Simulation summary

compound & symmetry & case & functional & result \\
\hline
ordered Sn$_{0.5}$Ge$_{0.5}$Se$_{2}$ & #112 & - & HSE06 hybrid DFT & computed E$_{g}$ 1.2 eV \\
Al$_{3}$InSi$_{2}$O$_{10}$ & #34 & lattice fixed to that of Al$_{3}$GaSi$_{2}$O$_{10}$ & GGA-PBEsol & lowest zone-centre optic mode frequency (negative when imaginary) 71.56 cm⁻¹; one-third of the trace of the high-frequency dielectric tensor 2.970; direction-averaged n(0) 1.724 \\
potassium hexafluorostannate & #162 & - & SG4 & heat of formation -2.7 eV atom⁻¹ \\
CdZn$_{5}$S$_{4}$Te$_{2}$ & #156 & - & PET-MAD-S 1.6 (machine-learned potential) & heat of formation -0.8 eV atom⁻¹ \\